DFT results

a bilayer of MoSiGeN4 (N-Si-N-Mo-N-Ge-N from the bottom) on WSi2N4 in AbBcBbA BcCaCcB stacking, sites lettered from the bottom, anions in capitals, strained to a common lattice by rev-vdW-DF2 (remark: not checked against measurements) → VBM relative to the vacuum level above -5.691 eV, conduction band minimum relative to the top vacuum level -4.521 eV